amorphous InGaZnO₄ quenched at 3 K/ps, O atom (bonded to 2 In and 1 Zn; 3.90 Å from the defect) at an O vacancy holding one H (charge -1; as H on metal; the missing O was bonded to 2 In and 1 Ga; nearest metals Ga at 1.7 Å, In at 1.8 Å, In at 2.2 Å, Ga at 3.3 Å and Zn at 3.5 Å)
functional: r2SCAN
remark: not checked against measurements; a learned potential made the glass; it may ionize in a larger cell; metals trap two of the electrons, and in HSE06 such forms are almost never as stable as charge +1; without the cell's charged background, about 0.2 eV higher per unit of positive charge; with the core hole its sign may differ
O 1s binding energy shift without final-state effects, relative to the O average in the defect-free film: -0.77 eV
initial-state O 1s core-level shift (CLS) from the same atom's binding energy in the pristine structure: -0.12 eV

amorphous oxide with a metal composition of In:Ga:Zn = 1:2:1, O atom (neighbours Ga at 1.83 Å (which has 4 O), Zn at 1.95 Å (4 O), In at 2.21 Å (6 O), Zn at 2.26 Å (4 O); 2.95 Å from the defect) at an O vacancy (charge 0; the missing O was bonded to 1 In, 1 Ga and 1 Zn; nearest metals Ga at 1.6 Å, Zn at 1.8 Å, In at 2.0 Å, Zn at 3.4 Å and Ga at 3.5 Å)
functional: r2SCAN
remark: not checked against measurements; a learned potential made the glass; with the core hole its sign may differ
O 1s binding energy shift without final-state effects, relative to the O average in the defect-free film: 0.03 eV
initial-state O 1s core-level shift (CLS) from the same atom's binding energy in the pristine structure: 0.23 eV